A neutral Cu vacancy in stannite-type Cu₂HgSnTe₄ was studied in r2SCAN+rVV10, where its change of the net moment by a vacancy equals 0.00 μB.
Within r2SCAN, a neutral N vacancy in Mg7SiN6 (Ibam) (remark: unsure) is found to have a change of the net moment by a vacancy of 0.00 μB.
Within r2SCAN, a neutral Sc vacancy in Sc₂Zr₅O₁₃ (R3) is found to have a change of the net moment by a vacancy of 1 μB.
A neutral Mg vacancy in Ba₂Mg₁₅Al₂ (C2/m) was studied in r2SCAN+rVV10, where its change of the net moment by a vacancy equals 0.00 μB.
A neutral Sb vacancy in double perovskite Ba₂ScSbO₆ was studied in r2SCAN+rVV10, where its change of the net moment by a vacancy equals 1 μB.
A neutral Sn vacancy in K₂Sn₂S₃ (I2₁3) was studied in r2SCAN+rVV10, where its change of the net moment by a vacancy equals 0.00 μB.
Within r2SCAN+U, a neutral O vacancy in Mn₄Ta₂O₉ (P3̄c1) is found to have a change of the net moment by a vacancy of 0.00 μB.
Within r2SCAN, a neutral O vacancy in CaZrV₂O₈ (I4̄m2) is found to have a change of the net moment by a vacancy of 0.25 μB.
Within r2SCAN, a neutral K vacancy in KAu₂Cd₃ (P6/mmm) is found to have a change of the net moment by a vacancy of 0.00 μB.
Within r2SCAN+rVV10, a neutral Ag vacancy in AgMgGaSe₃ (Cm) is found to have a change of the net moment by a vacancy of 0.00 μB.
A neutral Ni vacancy in Ni2GeO4 (Fd-3m) was studied in r2SCAN, where its change of the net moment by a vacancy equals 0.40 μB.
Within r2SCAN+U, a neutral O vacancy in V₄Mo₂O₁₃ (C2/m) is found to have a change of the net moment by a vacancy of 2 μB.